Simulation summary

Ba2MgSeO6 in Fm-3m
functional: hybrid DFT (HSE06)
calculated minimum direct energy gap: 2.832 eV

intermetallic NbCoMo₄ in Cmm2
functional: SevenNet-l3i5 (machine-learned potential)
modulus of rigidity (Hill average): 47.61 GPa
Hill-averaged Young's modulus: 133.8 GPa
Voigt-Reuss-Hill Poisson ratio ν_VRH: 0.405
longitudinal sound speed in the polycrystalline material: 5.560 km s⁻¹
polycrystalline transverse sound velocity: 2.217 km s⁻¹
Debye temperature derived from elastic moduli: 301.2 K

ordered Ta₀.₅Nb₀.₅W₃ in Cmmm
functional: PET-OMat-S (machine-learned potential)
modulus of rigidity (Hill average): 104.6 GPa
Hill-averaged Young's modulus: 277.3 GPa
Voigt-Reuss-Hill Poisson ratio ν_VRH: 0.326
longitudinal sound speed in the polycrystalline material: 4.849 km s⁻¹
polycrystalline transverse sound velocity: 2.466 km s⁻¹
Debye temperature derived from elastic moduli: 322.4 K

SrAlInSnO6 in R3, -1% biaxial strain in the (11-20) plane
functional: DFT (r2SCAN)
energy difference ΔE with respect to the unstrained lattice: 1.938 meV per atom
⟨σ_∥⟩ (tension positive): -2.183 GPa

GeLi₂S₂Se₂Sr in C2, (001) biaxial strain, ε = +2%
functional: MS0
energy difference ΔE with respect to the unstrained lattice: 4.478 meV per atom
⟨σ_∥⟩ (tension positive): 1.641 GPa

Ag₂CaSSiTe₃ in Cm
functional: hybrid DFT (HSE06)
ρ: 4.838 g/cm^3
mean nearest-neighbour distance: 2.459 Å
a: 9.440 Å
unit-cell parameter b: 9.204 Å
c-axis length: 7.137 Å
β (conventional cell): 129.3 deg

chalcopyrite InLiTe₂, (110) biaxial strain, ε = +0.8%
functional: DFT (r2SCAN)
energy difference ΔE with respect to the unstrained lattice: 0.653 meV per atom
⟨σ_∥⟩ (tension positive): 0.386 GPa

Ga₂Se₂Te in R3̄m
functional: r2SCAN+rVV10
frequency of the lowest Γ-point optical mode (negative values denote imaginary frequencies): -50.61 cm-1

LaLiSTe in R3̄m, (101̄0) biaxial strain, ε = -0.75%
functional: SevenNet-0 (machine-learned potential)
energy difference ΔE with respect to the unstrained lattice: 0.580 meV per atom
⟨σ_∥⟩ (tension positive): -0.449 GPa

AlGaTe2 in Cm
functional: HISS+SOC
calculated band-gap energy: 2.14 eV

CGe₃Si₃Ta in Pmm2
functional: SCAN
mean atomic volume: 18.9 A^3/atom

CaCdCu4O6 in Pmm2
functional: PET-OMAD-S (machine-learned potential)
frequency of the lowest Γ-point optical mode (negative values denote imaginary frequencies): 70.38 cm-1